First-principles data

r2SCAN predicts that orthorhombic NaLiPdTe2 [Cmc21, orthorhombic] has a crystallographic density D_x of 5.19 g cm⁻³ and an E_coh of 3.05 eV atom⁻¹.

r2SCAN+D4 gives orthorhombic CeBiO3(IO3) [Pca21, orthorhombic] a crystallographic density D_x of 7.45 g cm⁻³ and a ΔE vs. competing phases of 15 meV per atom.

r2SCAN+rVV10 predicts that tetragonal thallium bismuth ditelluride (TlBiTe2) [I41/amd, tetragonal] has a crystallographic density D_x of 8.26 g cm⁻³, a ΔE vs. competing phases of 73 meV per atom, an E_coh of 2.75 eV atom⁻¹ and a DOS at the Fermi level of 0.19 per eV per atom. Experimentally, TlBiTe2 (R-3m) has a density of 8.15 g/cm³ (X-ray density).

r2SCAN+D4 gives hexagonal antimony(III) bromide (SbBr3) [P63/mmc, hexagonal] a crystallographic density D_x of 3.89 g cm⁻³ and a ΔE vs. competing phases of 134 meV per atom. Experimentally, SbBr3 (phase not stated) has a density of 4.35 g/cm³ (298 K).

r2SCAN+rVV10 gives orthorhombic palladium diselenide a crystallographic density D_x of 6.69 g cm⁻³, a ΔE vs. competing phases of 9 meV per atom, an E_coh of 3.60 eV atom⁻¹ and a DOS at the Fermi level of 0.04 per eV per atom. Experimentally, PdSe2 (Pbca) has a density of 6.77 g/cm³ (distorted pyrite-type orthorhombic).

r2SCAN predicts that NaAgSc2S4 [C2/m] has a crystallographic density D_x of 3.67 g cm⁻³.

r2SCAN gives BaAu2Sb2 [P4/nmm] a crystallographic density D_x of 9.57 g cm⁻³, a ΔE vs. competing phases of -4 meV per atom, an E_coh of 3.46 eV atom⁻¹ and a DOS at the Fermi level of 0.43 per eV per atom.

PBEsol gives orthorhombic UFe2SiC [Cmcm, orthorhombic] a crystallographic density D_x of 10.37 g cm⁻³ and a DOS at the Fermi level of 1.25 per eV per atom.

r2SCAN+rVV10 predicts that monoclinic Lu5Ir2 [C2/c, monoclinic] has a crystallographic density D_x of 12.57 g cm⁻³, a ΔE vs. competing phases of -9 meV per atom, an E_coh of 6.18 eV atom⁻¹ and a DOS at the Fermi level of 0.75 per eV per atom.

r2SCAN predicts that cubic Tm2NiPd3Sn2 [Pn-3m, cubic] has a crystallographic density D_x of 10.94 g cm⁻³, a ΔE vs. competing phases of 40 meV per atom and a DOS at the Fermi level of 0.47 per eV per atom.

r2SCAN gives orthorhombic Na2Be2AsP [Pmmn, orthorhombic] a crystallographic density D_x of 2.63 g cm⁻³, a ΔE vs. competing phases of 3 meV per atom and an E_coh of 3.23 eV atom⁻¹.

r2SCAN+rVV10 gives ZnBeTe2 [I-42d] a crystallographic density D_x of 5.45 g cm⁻³, a ΔE vs. competing phases of 6 meV per atom and an E_coh of 3.14 eV atom⁻¹.

r2SCAN gives hexagonal SrPdAs [P63/mmc, hexagonal] a crystallographic density D_x of 6.27 g cm⁻³, a ΔE vs. competing phases of 9 meV per atom and a DOS at the Fermi level of 0.62 per eV per atom.

r2SCAN predicts that orthorhombic Cu2ZnGa [Pmmn, orthorhombic] has a crystallographic density D_x of 8.52 g cm⁻³, a ΔE vs. competing phases of 19 meV per atom, an E_coh of 3.12 eV atom⁻¹ and a DOS at the Fermi level of 0.22 per eV per atom.

r2SCAN predicts that Cu2HgI4 [P-42m] has a crystallographic density D_x of 5.89 g cm⁻³, a ΔE vs. competing phases of 6 meV per atom and an E_coh of 2.17 eV atom⁻¹. In experiments on Cu2HgI4 (α, tetragonal), the density is 6.116 g/cm³.

r2SCAN+rVV10 predicts that rhombohedral silver bismuth ditelluride (AgBiTe2) [R-3m, rhombohedral] has a crystallographic density D_x of 8.15 g cm⁻³ and a ΔE vs. competing phases of 12 meV per atom. In experiments on AgBiTe2 (room-temperature phase, hexagonal), the density is 8.3 g/cm³ (298 K, not thermodynamically stable, X-ray).

r2SCAN+rVV10 predicts that orthorhombic bismuth tellurium iodide (BiTeI) [Pnma, orthorhombic] has a crystallographic density D_x of 6.79 g cm⁻³ and an E_coh of 2.50 eV atom⁻¹. Experiment gives BiTeI (P3m1) a density of 6.91 g/cm³.

r2SCAN predicts that cubic BaZrO3 [Pm-3m] has a crystallographic density D_x of 6.18 g cm⁻³, a ΔE vs. competing phases of -52 meV per atom and an E_coh of 6.85 eV atom⁻¹. In experiments on it, the density is 6.26 g/cm³ (cubic, theoretical (X-ray) density).

r2SCAN gives Ti2BeSi [Amm2] a crystallographic density D_x of 3.95 g cm⁻³, a ΔE vs. competing phases of 74 meV per atom, an E_coh of 4.99 eV atom⁻¹ and a DOS at the Fermi level of 0.68 per eV per atom.

r2SCAN predicts that tetragonal PdCu4Zn2 [I4/mmm, tetragonal] has a crystallographic density D_x of 9.36 g cm⁻³, an E_coh of 3.41 eV atom⁻¹ and a DOS at the Fermi level of 0.262 per eV per atom.

r2SCAN gives tetragonal TiTcH [P4/mmm, tetragonal] a crystallographic density D_x of 7.43 g cm⁻³, a ΔE vs. competing phases of 139 meV per atom and a DOS at the Fermi level of 0.35 per eV per atom.

PBE predicts that Zr2Ti2Cu3 [P6/mmm] has a crystallographic density D_x of 6.89 g cm⁻³, a ΔE vs. competing phases of 27 meV per atom, an E_coh of 4.92 eV atom⁻¹ and a DOS at the Fermi level of 1.25 per eV per atom.

r2SCAN gives monoclinic SrPtIr2O6 [C2/m, monoclinic] a crystallographic density D_x of 8.88 g cm⁻³, a ΔE vs. competing phases of 144 meV per atom and an E_coh of 5.07 eV atom⁻¹.

r2SCAN predicts that CaMgCd [Imma] has a crystallographic density D_x of 3.74 g cm⁻³, a ΔE vs. competing phases of 6 meV per atom, an E_coh of 1.89 eV atom⁻¹ and a DOS at the Fermi level of 0.59 per eV per atom.

PBEsol predicts that hexagonal niobium monoselenide (NbSe) [P-6m2, hexagonal] has a crystallographic density D_x of 8.24 g cm⁻³ and a DOS at the Fermi level of 0.69 per eV per atom.

r2SCAN gives rhombohedral HgIn3 [R-3m, rhombohedral] a crystallographic density D_x of 8.63 g cm⁻³, an E_coh of 1.93 eV atom⁻¹ and a DOS at the Fermi level of 0.39 per eV per atom.

r2SCAN+rVV10 predicts that orthorhombic GaSCl [Pnma, orthorhombic] has a crystallographic density D_x of 3.16 g cm⁻³, a ΔE vs. competing phases of 30 meV per atom and an E_coh of 3.53 eV atom⁻¹.

r2SCAN gives orthorhombic CaTc4P2 [Cmmm, orthorhombic] a crystallographic density D_x of 7.43 g cm⁻³, a ΔE vs. competing phases of -45 meV per atom, an E_coh of 5.50 eV atom⁻¹ and a DOS at the Fermi level of 0.53 per eV per atom.

r2SCAN gives tetragonal palladium diphosphide (PdP2) [I-42d, tetragonal] a crystallographic density D_x of 5.55 g cm⁻³, a ΔE vs. competing phases of 103 meV per atom, an E_coh of 4.02 eV atom⁻¹ and a DOS at the Fermi level of 0.09 per eV per atom. Measurements on PdP2 (NiP2 type, C2/c) find a density of 5.631 g/cm³ (calculated from the unit cell).

r2SCAN predicts that LiMgPt [F-43m] has a crystallographic density D_x of 6.71 g cm⁻³, an E_coh of 3.42 eV atom⁻¹ and a DOS at the Fermi level of 0.485 per eV per atom.

r2SCAN predicts that orthorhombic YPdGe2 [Immm, orthorhombic] has a crystallographic density D_x of 7.32 g cm⁻³, a ΔE vs. competing phases of 4 meV per atom, an E_coh of 4.79 eV atom⁻¹ and a DOS at the Fermi level of 0.33 per eV per atom.

r2SCAN+rVV10 predicts that orthorhombic Ba6HfTi5O18 [Amm2, orthorhombic] has a crystallographic density D_x of 6.42 g cm⁻³, a ΔE vs. competing phases of 4 meV per atom and an E_coh of 6.72 eV atom⁻¹.